- zincite (zinc(II) oxide), sulfur replacing oxygen, neutral defects at 1e20 cm⁻³: r2SCAN + T-matrix and Boltzmann transport (remark: this method missed its lab check) average inverse relaxation time for phonon-defect scattering at 1.5 THz (force-constant change ΔK only) 0.93 ns⁻¹, average inverse relaxation time for phonon-defect scattering at 2 THz (force-constant change ΔK only) 5.3 ns⁻¹, average inverse relaxation time for phonon-defect scattering at 3 THz (force-constant change ΔK only) 32 ns⁻¹, average inverse relaxation time for phonon-defect scattering at 4 THz (force-constant change ΔK only) 25 ns⁻¹
- amorphous Si2N2O (1.7 NH2/nm², 3.4 OH/nm², 3.4 NH/nm²), reaction O-H* + MoOCl4 → O-MoCl4(OH)*, 1.18 nm² surface unit cell, gas-phase pressure of 10 Pa: transition-state theory on HSE06-D3(BJ)//r2SCAN+rVV10 (remark: r2SCAN+rVV10 missed its lab check on sticking probabilities; a higher saddle may lie on the way; its edge-sharing tetrahedra may be unusually reactive; one patch of a glass that a learned potential made; the product can fall back, so it assumes a further step that takes 1 s; the product is barely a minimum; the slab has a lower form; with estimated vibrations) base-10 logarithm of the per-site net rate in s⁻¹ at 150 °C, assuming no competing reactions -11.2, base-10 logarithm of the per-site net rate in s⁻¹ at 250 °C, assuming no competing reactions -11.3, base-10 logarithm of the per-site net rate in s⁻¹ at 350 °C, assuming no competing reactions -11.8, base-10 logarithm of the per-site net rate in s⁻¹ at 450 °C, assuming no competing reactions -12.2
- TaN (tantalum mononitride) (Fm-3m), pure shear stress on the (001) plane in the [110] direction: r2SCAN (remark: in r2SCAN the structure is unstable, or nearly so, even before it's strained) d(Ta–N) of the most stretched bond at shear strain γ = 43.8% 2.523 Å
- gaseous BMe2(SMe)⁺, doublet, cation of: (methanethiolato)dimethylborane: ωB97X-D3(BJ) B partial atomic charge (Hirshfeld) 0.23 e, Hirshfeld charge q(CH3) of each methyl ligand 0.07 e, Hirshfeld charge on the methanethiolato ligand 0.63 e, Hirshfeld spin population ρ_spin(B) 0.03, Hirshfeld spin population of each methyl group bound to the central atom 0.03, Hirshfeld spin population on the methanethiolato ligand 0.91
- Zn2SnO4 (P4122), Si on Zn's site, on the 4c site with 4 O neighbours at a mean 1.99 Å, with the pure elements as reservoirs: HSE06 (remark: not checked against measurements) defect formation energy E^f for a mid-gap Fermi level -4.17 eV, preferred defect charge q with the electron chemical potential at mid-gap 2 e, E_f(q = +2, EF = E_VBM) -7.50 eV
- interstitial hydrogen near the interface between amorphous Al2O3 and the underlying amorphous InGaZn4O7, depth of 1.2 Å in amorphous InGaZn4O7 from interface 1, 1 O neighbor(s) in charge state +1, 1 In neighbor(s) in charge state -1: HSE06 (remark: one site in one model; a metastable level; the glass itself may hold the carrier; this method missed its lab check) Et − Ev (0/-1), a-InGaZn4O7 1.70 eV, conduction band minimum of amorphous InGaZn4O7 minus the (0/-1) charge transition level 0.77 eV, Et − Ev (0/-1), a-Al2O3 1.52 eV, conduction band minimum of amorphous Al2O3 minus the (0/-1) charge transition level 3.92 eV
- clean W(110) surface, reaction SiH(NMe2)3 → Si(NMe2)3* + H* (SiH(NMe2)3 = tris(dimethylamino)silane) at a full inhibitor layer of aniline (bound by aniline → C6H6N* + ½ H2; 2.0 per nm²), 1.48 nm² surface unit cell, gas-phase pressure of 10 Pa: transition-state theory on optB88-vdW//r2SCAN+rVV10 (remark: not checked against measurements; assumes that the H is carried off; its electronic state is in doubt; with estimated vibrations) base-10 logarithm of the per-site net rate in s⁻¹ at 150 °C, assuming no competing reactions -0.5, base-10 logarithm of the per-site net rate in s⁻¹ at 250 °C, assuming no competing reactions -1.2, base-10 logarithm of the per-site net rate in s⁻¹ at 350 °C, assuming no competing reactions -1.6
- substitutional Cl on the O site in amorphous In-Ga-O (In:Ga = 3:1), fourfold O site in the pristine host, with Ga at 1.97 Å and In at 2.12, 2.19 and 2.32 Å: DD-PBE0 (remark: a learned potential made the glass; not checked against measurements; one site in one model; includes a lasting rearrangement of the glass) transition level ε(+/-) measured down from the CBM -0.50 eV
- 4H-silicon carbide, complex formed by a vacancy on the silicon sublattice and phosphorus replacing silicon, 4H polytype, charge -1, spin 1, on the hexagonal site of Si and the quasi-cubic site of Si, about Cs symmetry, nucleus: C with 3 Si at 1.82 to 1.83 Å, with the most spin, mean of 2 alike: PBEsol on HSE06 geometries isotropic HFCC for ¹³C 47.5 MHz, dipolar part of the ¹³C hyperfine interaction, (A∥ − A_iso)/2 21.8 MHz, net spin within the atom's Voronoi cell 0.510 electrons
- formation of [In(OH)4]⁻ and NH3 from [In(OH)3(NH2)]⁻ and H2O in aqueous solution, purely implicit solvation in pure water, undissociated molecules at 1 M: r2SCAN-D4/SMD//B3LYP-D4 (remark: checked against only a few measurements) ΔrG(25 °C) -48.8 kJ/mol
- gas-phase dissociative electron attachment e⁻ + HfCpMe → HfCp⁻ + CH3: CCSD(T)//ωB97X-D3(BJ) (remark: not checked against measurements; spin-contaminated) reaction threshold energy from thermochemistry at 0 K 2.55 eV
- wurtzite Al0.75Sc0.25N doped with Si (6.25% of cation sites), charge-compensated by cation vacancies (2.08% of cation sites), (0001) thin film under +3% biaxial strain, one quasirandom Al32Sc12Si3N48 supercell, monodomain state: r2SCAN (remark: not checked against measurements) elastic stiffness constant C11 287 GPa, elastic stiffness constant C12 113 GPa, elastic stiffness constant C13 112 GPa, elastic stiffness constant C33 170 GPa, elastic stiffness constant C44 117 GPa